Simulation summary

With harmonic transition-state theory on r2SCAN+rVV10//rev-vdW-DF2, we obtain for SiClI3(ads) → SiI3(ads) + Cl(ads) on Si-terminated C54-phase TiSi2(111) (remark: the same calculation in rev-vdW-DF2 missed its lab check on barriers; only an estimate, as no saddle converged) a log10 k_f(200 °C) in s⁻¹ of 7.3, a log10 k_f(300 °C) in s⁻¹ of 8.1, a log10 k_f(400 °C) in s⁻¹ of 8.8, a log10(k_rev/s⁻¹) at 300 °C, per site at unit coverages of 0.0 and a log10 of the reaction probability per gas-surface collision at 300 °C of -3.6. With transition-state theory on optB88-vdW//r2SCAN+rVV10, we obtain for the reaction [C2F3O2]* + HfCp(NMe2)3 → NMe2* + [C2F3O2]Hf(C5H5)(NMe2)2 (HfCp(NMe2)3 = (cyclopentadienyl)tris(dimethylamido)hafnium) at a full inhibitor layer of CF3COOH (bound by CF3COOH + NH2* → C2O2F3* + NH3; 3.4 per nm²) on amorphous Si3N4, surface groups: 4.3 NH2/nm² + 4.3 NH/nm² (1.16 nm² cell, gas at 10 Pa) (remark: not checked against measurements; a higher saddle may lie on the way; its edge-sharing tetrahedra may be unusually reactive; one patch of a glass that a learned potential made; the slab has a lower form; with estimated vibrations) a common logarithm of the forward reaction rate coefficient (per second, from the adsorbed state) at 250 °C of -17.5. Calculations on a surface Al atom (bonded to 6 Ru and 3 Al, and to Cl of the adsorbate; level with the adsorbate-free surface's top heavy atom; one of 3 alike) beside reacted SiMeCl3 (split into CH3Si (on Al and Ru) and 3 × Cl (on Al and Ru)) on bare (110) face of RuAl (coverage 1.00 per nm²) with r2SCAN ΔSCF on r2SCAN+rVV10 geometries (remark: its lab check passed, but had no case like this; its calibration, in a metal, may not carry over; other products may be lower) yield an Al 2p3/2 binding energy (referenced to the Fermi level, calibrated to one measured line) of 72.24 eV. With DFT (r2SCAN), we obtain for a Zn atom (bonded to 4 O; 2.68 Å from the defect) at an O vacancy holding two H (charge +2; as one H on metal and a hydroxyl; the missing O was bonded to 2 In and 1 Zn; nearest metals In at 2.1 Å, In at 2.1 Å, Zn at 2.6 Å, Zn at 3.6 Å and Zn at 3.6 Å) in low-density amorphous InGaZnO4 (5.53 g/cm³) (remark: not checked against measurements; a learned potential made the glass; without the cell's charged background, about 0.2 eV higher per unit of positive charge; with the core hole its sign may differ) a Zn 1s binding energy shift in the initial-state approximation, relative to the Zn mean in the pristine film of 0.52 eV and a Zn 1s binding energy shift without final-state effects, relative to the same atom in the absence of the defect of 0.15 eV. With a collision-limit estimate on CCSD(T)//PBE0-D3(BJ), we obtain for the gas-phase reaction AlMe2(CF3) → AlMe(CF3) + Me (remark: not checked against measurements) a log10 of the upper limit to the high-pressure-limit rate constant (s⁻¹) at 200 °C of -20.8, a log10 of the upper limit to the high-pressure-limit rate constant (s⁻¹) at 300 °C of -14.1 and a log10 of the upper limit to the high-pressure-limit rate constant (s⁻¹) at 400 °C of -9.3. With DFT (r2SCAN), we obtain for an O atom (bonded to 2 In and 1 Ga; 3.12 Å from the defect) at an O vacancy holding one H (charge -1; as H on metal; the missing O was bonded to 3 In; nearest metals In at 1.5 Å, In at 2.2 Å, Ga at 2.5 Å, In at 2.7 Å and In at 3.5 Å) in amorphous 3:1:2 indium-gallium-zinc oxide (remark: not checked against measurements; a learned potential made the glass; it may ionize in a larger cell; metals trap two of the electrons, and in HSE06 such forms are almost never as stable as charge +1; includes a lasting rearrangement of the glass; without the cell's charged background, about 0.2 eV higher per unit of positive charge; with the core hole its sign may differ) an O 1s binding energy shift in the initial-state approximation, relative to the O mean in the pristine film of 0.48 eV and an O 1s binding energy shift without final-state effects, relative to the same atom in the absence of the defect of 0.05 eV. Calculations on the first intermediate in the aqueous cleavage of the Si-N bond of Si(NHSiH3)3-NH2 (a cluster model of silicon nitride) by H3PO4 with H3O⁺ (3 further explicit waters, etchant at 1 mol/L, its parts already together, associative path; at this point: adduct) with B3LYP-D4/C-PCM yield a Si-N bond distance (bond to the leaving group) of 2.033 Å, an internuclear separation R(Si–O) of the new bond of 1.822 Å and an angle subtended at the central atom by the added group and the leaving group of 177 degrees. With r2SCAN+rVV10, we obtain for the 4H-SiC(0001) surface with one OH group bonded to each topmost Si (0.98 nm² cell) (remark: on the hexagonally stacked one of this polytype's two terraces) a vacuum-aligned highest occupied level of the slab of -5.78 eV and a lowest unoccupied level of the slab relative to vacuum of -3.00 eV. With DFT (r2SCAN), we obtain for an O atom (bonded to 3 In and 1 Zn; 3.83 Å from the defect) (the higher in shift of 2 such) at an O vacancy (charge +2; the missing O was bonded to 4 In; nearest metals In at 1.8 Å, In at 2.3 Å, In at 2.7 Å, In at 2.7 Å and In at 3.4 Å) in indium zinc oxide (amorphous, 1 In per 1 Zn) (remark: not checked against measurements; a learned potential made the glass; the structure isn't a minimum in HSE06; includes a lasting rearrangement of the glass; without the cell's charged background, about 0.2 eV higher per unit of positive charge; with the core hole its sign may differ) an O 1s binding energy shift in the initial-state approximation, relative to the O mean in the pristine film of 0.67 eV and an O 1s binding energy shift without final-state effects, relative to the same atom in the absence of the defect of 0.36 eV. Calculations on the etch step (*Si)2(*SiCl)SiCl → the surface without it + SiCl2(g) (SiCl2 leaving, with its neighbour's Cl; once the site has reacted with 1 Cl2) on clean Si(100)-p(2×2) with buckled dimers (1.18 nm² cell) with r2SCAN+rVV10 (remark: not checked against measurements; for the first to leave a perfect terrace; it's only for a move to another site) yield an energy of reaction to the adsorbed products, desorption energy not included of 2.62 eV. Calculations on the gas-phase reaction LaCp3 → LaCp2 + Cp with ωB97M(2)//PBE0-D3(BJ) (remark: not checked against measurements) yield a bond dissociation enthalpy (BDE) at 298 K of 428.1 kJ mol⁻¹. Calculations on anatase TiO2(101), initially without adsorbates, modified by swapping 2.6 O per square nanometre for 2 Br apiece (1.16 nm² cell) with r2SCAN+rVV10 yield a back-bond scission count per cell of 0.0. Calculations on gaseous Mo(EtCp)(CO)2(NO) (name: dicarbonyl(ethylcyclopentadienyl)(nitrosyl)molybdenum) with r2SCAN-D4//ωB97X-D3(BJ) (remark: not checked against measurements) yield a VEA of 0.31 eV, an adiabatic electron affinity EA_ad of 0.94 eV and an E(neutral) − E(anion) at the anion's equilibrium geometry of 1.53 eV. With LAK + Landauer transport, we obtain for fcc Ir Σ5 (310)[001] symmetric tilt grain boundary with Cl segregant (substituting for Ir, 1.07 solute atoms per nm²) (remark: the same calculation in r2SCAN missed its lab check on pure metals' clean boundaries; may not be converged) a change in specific resistance relative to the clean grain boundary of 0.009 fΩ m², an ASR (area-specific resistance) of 0.829 fΩ m², a mean electron reflectivity of 62.5 % and an areal Landauer conductance of 0.7544 ×10¹⁵ S/m². With transition-state theory on r2SCAN+rVV10, we obtain for the reaction [C4H9S]* + Ru(dmbd)(CO)3 → [C4H9S]Ru(dmbd)(CO)2* + CO (Ru(dmbd)(CO)3 = tricarbonyl(2,3-dimethylbutadiene)ruthenium) at a full inhibitor layer of butanethiol (bound by BuSH → C4H9S* + ½ H2; 5.7 per nm²) on bare (0001) face of ruthenium (1.57 nm² cell, gas at 10 Pa) (remark: not checked against measurements; from a constrained structure, not a true saddle; with estimated vibrations) a log10 of the prefactor of the reaction from the adsorbed state in s⁻¹ at 250 °C of 11.7 and a common logarithm of the forward reaction rate coefficient (per second, from the adsorbed state) at 250 °C of -49.6. With DFT (PBEsol), we obtain for Mo ad-cluster of 6 atoms on Rh(111) (lowest flat-lying form) a minimum Mo-Mo interatomic distance in the cluster of 2.36 Å, a shortest distance to a surface Rh atom of 2.43 Å, a q_B(cluster) of 2.11 e, a net Hirshfeld spin moment of the cluster of 0.0 μ_B and an adhesion energy of the cluster to the support, without cluster relaxation energy (positive = attractive) of 20.83 eV. With HSE06 on r2SCAN geometries, we obtain for an In atom (neighbours O at 2.16, 2.21, 2.22, 2.24, 2.25 and 2.29 Å; nearest metal Ga at 3.13 Å; 4.91 Å from the defect) at an O vacancy (charge +1; the missing O was bonded to 1 In, 1 Ga and 1 Zn; nearest metals Zn at 1.7 Å, Ga at 2.0 Å, In at 2.2 Å, Ga at 2.8 Å and Zn at 3.5 Å) in amorphous 2:1:1 indium-gallium-zinc oxide (remark: a learned potential made the glass; it may ionize in a larger cell; this form is never the stable one in HSE06) an atomic s spin population ρ_s in the PAW sphere of 0.002 electrons, an on-site p spin magnetisation within the PAW radius of 0.001 electrons and a local d spin magnetization in the PAW sphere of 0.001 electrons. With r2SCAN + spin-orbit coupling, we obtain for Lu3Ni7B2 (space group P6_3/mmc) (r2SCAN structure) a product of bulk resistivity and electron mean free path for current along a, with constant mean free path of 24.2 ×10⁻¹⁶ Ω m², a ρ₀λ product along c (constant mean free path approximation) of 12.7 ×10⁻¹⁶ Ω m² and a product of bulk resistivity and electron mean free path ρ_0λ (constant λ, conductivity averaged over directions) of 18.6 ×10⁻¹⁶ Ω m². With BEEF-vdW on rescaled rev-vdW-DF2 geometries, we obtain for boron incorporated at one Al lattice site 1.1 Å beneath the Al3Ta(110) surface (Al-terminated) (remark: the same calculation in rev-vdW-DF2 missed its lab check on pure metals) a reaction energy of B-for-Al substitution by BH3 gas, with 3/2 H2(g) and solid Al as by-products of 1.21 eV and a segregation energy E_seg with respect to the same type of site at a depth of 4.0 Å (negative if this site is favoured) of 0.66 eV. Calculations on the La_Hf-V_O complex in monoclinic hafnium dioxide (space group P2_1/c) (charge 0, spin 1/2, on the O site with 3 Hf at a mean 2.08 Å, about C1 symmetry, nucleus: O with 3 Hf at 2.08 to 2.13 Å and 1 La at 3.13 Å, 2.13 Å from the atom with the most spin) with r2SCAN on HSE06 geometries yield a ¹⁷O C_Q of -1.27 MHz and a spin-up minus spin-down electron count in the atom's Voronoi cell of 0.035 electrons. With RPBE//r2SCAN+rVV10, we obtain for the reaction 1/2 F2(g) → F(surface) on initially bare Mo(110), after adsorbing 3.6 F per nm² (0.84 nm² cell) (remark: r2SCAN+rVV10 missed its lab check) an average reaction energy from zero to this coverage of -3.69 eV and an average reaction energy from 1.2 per nm² to this coverage of -3.73 eV. Calculations on the point defect V_Si in sinoite (disilicon dinitride oxide) (charge -4, atom: Si with 2 N at 1.59 to 1.77 Å and 2 O at 1.69 to 1.71 Å, part of the defect) with HSE06 ΔSCF on r2SCAN geometries (remark: such values missed their lab check; the frozen core may make Si's shifts 10 to 20% too large) yield a Si 2p binding energy shift with respect to the pristine bulk of -3.42 eV. Calculations on Si-Ge bond oxidation in SiGe (modeled as a Si(GeH3)2F-GeH3 cluster) by peracetic acid (PAA) in aqueous solution (3 further explicit waters, etchant at 1 mol/L, multistep oxidation) with ωB97M-V/SMD//B3LYP-D4 (remark: this method missed its lab check; the change with temperature is unreliable; ωB97M-V's barriers for Ge and SiGe are far above those from measured etch rates) yield a Gibbs free energy barrier at 80 °C (largest rise from the reactants or any preceding minimum) of 91.8 kJ mol⁻¹ and a per-bond log10 TST rate (rate in s⁻¹) for 1 M etchant at T = 80 °C of -0.7. With ωB97M-V//ωB97X-D3(BJ), we obtain for the gas-phase dissociation WF5(NHtBu)⁺ → WF5⁺ + NHtBu (remark: not checked against measurements; the ion is at best metastable) a ΔE_diss(0 K) of 2.99 eV.